DFT results

* Zr-Rh-Pd compound ZrRh2Pd (P4/mmm, tetragonal): r2SCAN plasma frequency 5.35 eV, rms Fermi velocity 4.31 ×10⁵ m/s, resistivity times mean free path 8.02 ×10⁻¹⁶ Ω m², lowest plasma frequency 5.21 eV, highest plasma frequency 5.41 eV, resistivity times mean free path along best axis 7.68 ×10⁻¹⁶ Ω m²